Simulation summary

- LaYTa2O8 [P2], neutral Ta interstitial, 24-atom cell, from the pure elements: PW91 (remark: doubtful: it includes the strain energy of another functional's geometry) E_form 5.0 eV
- monoclinic HfTiO₄ [#11], neutral O-site vacancy (2-fold site), 24-atom cell, from the pure elements: SevenNet-l3i5 (machine-learned potential) (remark: doubtful: it relaxed to a cell whose proportions differ from the given one's by over 8%) E_form 5.0 eV
- 2H-MoTe₂, neutral H at an interstitial site, 24-atom cell, Te-rich: rev-vdW-DF2 E_form 0.6 eV
- hexagonal Si₄C₃Ge [#186], neutral Si-site vacancy (site 1 of 2), 32-atom cell, from the pure elements: PET-OMat-S (machine-learned potential) E_form 3.8 eV
- β-FeTe, neutral Fe-on-Te antisite, 32-atom cell, Te-rich: r2SCAN+rVV10 E_form 2.4 eV
- tetragonal ZrNbCN [#123], neutral C-site vacancy, 32-atom cell, from the pure elements: PBEsol E_form 0.2 eV
- cubic CaF₂, neutral F-site vacancy, 24-atom cell, F-rich: SevenNet-0 (machine-learned potential) E_form 6.9 eV
- rhombohedral NaLiTaNbO₆ [#146], neutral native Li interstitial, 40-atom cell, from the pure elements: r2SCAN+rVV10 (remark: doubtful: it includes the strain energy of another functional's geometry) E_form -0.5 eV
- Sn4GeS3Te2 [Cm], neutral Ge interstitial, 30-atom cell, from the pure elements: PBE (remark: doubtful: it includes the strain energy of another functional's geometry) E_form 2.1 eV
- rhombohedral Ge₇Si₃ [#160], neutral Si-site vacancy (site 2 of 3), 30-atom cell, Si-rich: LDA (remark: doubtful: it includes the strain energy of another functional's geometry) E_form 3.0 eV
- monoclinic Al₂PAs [#8], neutral P-on-As antisite, under -3.6% of biaxial strain in the (11-20) plane ({110} on the underlying cubic axes), 36-atom cell, from the pure elements: LDA (remark: doubtful: it includes the strain energy of another functional's geometry) E_form -0.3 eV
- SnSiO4 [Cmmm], neutral Li interstitial, 24-atom cell, from the pure elements: SevenNet-0 (machine-learned potential) E_form 0.0 eV
- rhombohedral RuPdSi₄ [#166], neutral Ru-site vacancy, 24-atom cell, from the pure elements: WC (remark: doubtful: it includes the strain energy of another functional's geometry) E_form 1.6 eV
- trigonal Sb₂TeSe [#156], neutral Sb-site vacancy (site 1 of 6), 36-atom cell, from the pure elements: MACE-MPA-0+D3(BJ) (machine-learned potential) E_form 0.8 eV
- orthorhombic LiAl₅O₈ [#53], neutral O-site vacancy (site 2 of 3), 28-atom cell, from the pure elements: PBE (remark: doubtful: it includes the strain energy of another functional's geometry) E_form 6.5 eV
- cubic In₄Sb₃As [#215], neutral native As interstitial, 32-atom cell, from the pure elements: PBE E_form 1.9 eV